Simulation summary

At the r2SCAN level, trigonal W2Zn9Ga3 intermetallic (space group P-3m1, no. 164) shows a DOS(E_F) of 0.23 per eV per atom.

At the r2SCAN level, triclinic Mn3Pr2S12Sb4 (space group P-1, no. 2) shows an elastic stiffness C44 of 28.1 GPa, an elastic stiffness C55 of 24.7 GPa, an elastic stiffness C66 of 26.4 GPa, an elastic stiffness C14 of 0.5 GPa, an elastic stiffness C15 of -13.3 GPa and an elastic stiffness C16 of -1.4 GPa.

According to r2SCAN, triclinic C2Ca2I (space group P-1, no. 2) has an average Bader charge of Ca of 1.46 e, an average Bader charge of C of -1.03 e and an average Bader charge of I of -0.85 e.

At the r2SCAN level, CaO2 (space group Immm) shows a first-neighbor distance r(O–O) of 1.49 Å and a NN Ca–O separation of 2.40 Å.

According to r2SCAN+rVV10, AgTeS2O8 (space group C2/m) has an electron occupation of the 3p subshell per sulfur atom of 1.2, a S 3p-band center vs. VBM (occupied states) of -7.21 eV, an electron occupation of the 2p subshell per oxygen atom of 4.8 and an O 2p-band center vs. VBM (occupied states) of -4.16 eV.

At the r2SCAN level, hexagonal PdCu2Zn6 intermetallic (space group P-62m, no. 189) shows an average Bader volume of Pd of 16.8 Å³, an average Bader volume of Cu of 13.5 Å³ and an average Bader volume of Zn of 12.9 Å³.

At the r2SCAN level, monoclinic Sr5MnN5 (strontium manganese nitride) (space group C2/m, no. 12) shows a bulk modulus of 48 GPa.

According to r2SCAN, orthorhombic Tb6Ni2Sn intermetallic (space group Immm, no. 71) has a bulk modulus of 59 GPa.